Computed values

1. diffusion of the Si self-interstitial along the (103)[010] symmetric tilt grain boundary in C11b WSi2: RPBE (remark: not checked against measurements) diffusion barrier along [010] 0.52 eV, diffusion barrier along [-301] 1.93 eV, migration barrier along the easiest direction, referenced to bulk 0.12 eV, migration barrier in the easiest direction minus the bulk's, plus the segregation energy -1.61 eV
2. MoSSe monolayer stacked on a MoSe2 monolayer in the AbA BaB configuration with its S-Mo-Se planes running upward, atomic planes listed from the bottom, A/B/C for anions, layers strained to share one in-plane unit cell: optB86b-vdW (remark: not checked against measurements; sensitive to the choice of valence shells) interlayer separation measured between the facing planes of atoms 3.105 angstrom
3. an isolated pair of neutral Ga and Tl atoms, lowest electronic state found, relative to the separate atoms: scalar-relativistic CCSD(T) (remark: not checked against measurements; lacks spin-orbit coupling, which matters here) pair interaction energy at an interatomic distance of 1.8 Å 5.291 eV, pair interaction energy at an interatomic distance of 2 Å 1.478 eV, pair interaction energy at an interatomic distance of 2.2 Å -0.175 eV, pair interaction energy at an interatomic distance of 2.4 Å -0.833 eV
4. an extra Zn atom in organosilicate glass (SiCOH) with one methyl group to each Si, charge +2, Fermi level at mid-gap, mean over cells' lowest sites: r²SCAN+rVV10 on r²SCAN geometries (remark: not checked against measurements; the glass is a bond-switching model) E_sol vs. bulk Zn 3.63 eV, solution energy relative to a free Zn atom 1.94 eV